Computed values

We ran GGA-PBEsol on diffusion of the substitutional Nb–V_Ni complex along the [1-10]-axis Σ3 (112) symmetric tilt grain boundary of NiAl (CsCl type) (remark: not checked against measurements) and found that its defect segregation energy with respect to bulk NiAl (negative = bound) is -0.82 eV.